First-principles data

| Formula | Symmetry | Theory | Result |
|---|---|---|---|
| La₂Pd₃Zn₂ | C2/m | r2SCAN | resistivity × MFP, worst axis 23.7 ×10⁻¹⁶ Ω m² |
| BiPaCl₂F₆ | Pmmn | r2SCAN+rVV10 | electric field gradient (EFG) Vzz at bismuth nuclei 72.0 ×10²¹ V/m²; ηQ(Bi) 0.55; size of the Bi NMR quadrupolar coupling CQ 735 MHz; highest-frequency Bi NQR line 119 MHz; electric field gradient (EFG) Vzz at protactinium nuclei 18.2 ×10²¹ V/m²; ηQ(Pa) 0.26 |
| RbSbCl₆ | C2/c | r2SCAN+rVV10 | electron effective mass 2.60 m₀ |
| Rb₂MgMnBr₆ | R3̄m | r2SCAN+U+rVV10 | ab-plane hole mass 1.4 m₀ |